{"compound": "OH-terminated amorphous SiO2 (4.1 OH nm⁻²)", "system": "tetrakis(ethylmethylamido)hafnium adsorbed on a full inhibitor layer of trimethoxy(propyl)silane (bound by Si(nPr)(OMe)3 + H* → SiC5H13O2* + CH4O; 2.8 per nm²), less one molecule per cell,, supercell area of 1.45 nm²", "method": "r2SCAN+rVV10", "remark": "not checked against measurements; crowded by its periodic images; one patch of a glass that a learned potential made; the slab has a lower form", "energy of molecular adsorption, with negative values meaning bound [eV]": -1.20}
{"compound": "bare Mo(110)", "system": "bis(ethylcyclopentadienyl)ruthenium adsorbed on a full inhibitor layer of acetic acid (bound by AcOH → C2H3O* + O* + ½ H2; 3.9 per nm²), 1.54 nm² cell", "method": "optB88-vdW//r2SCAN+rVV10", "remark": "not checked against measurements", "energy of molecular adsorption, with negative values meaning bound [eV]": -1.19}
{"compound": "bare TiN(100)", "system": "bis(ethylbenzene)molybdenum adsorbed on a full inhibitor layer of butanal (bound by butanal → C4H7O* + ½ H2; 5.6 per nm²), less one molecule per cell,, 1.78 nm² cell", "method": "r2SCAN+rVV10", "remark": "not checked against measurements", "energy of molecular adsorption, with negative values meaning bound [eV]": -0.93}
{"compound": "bare Ru(0001)", "system": "isopropoxodimethylaluminium adsorbed on a full inhibitor layer of (dimethylamino)trimethylsilane (bound by SiMe3(NMe2) → SiC5H14N* + ½ H2; 1.9 per nm²), less one molecule per cell,, 1.57 nm² cell", "method": "rev-vdW-DF2//r2SCAN+rVV10", "remark": "not checked against measurements", "energy of molecular adsorption, with negative values meaning bound [eV]": -1.84}